First-principles data

r2SCAN+rVV10 predicts that δ-aluminum oxyhydroxide [Pmn21, orthorhombic] has a ferroelectric double-well depth of 12.9 meV per atom and a barrier height ΔE for switching the polarization from +P to −P of 12.9 meV per atom.
r2SCAN, an upper bound predicts that YF3 [Cmcm] has a ferroelectric double-well depth of 0.0 meV per atom and a barrier height ΔE for switching the polarization from +P to −P of 0.0 meV per atom.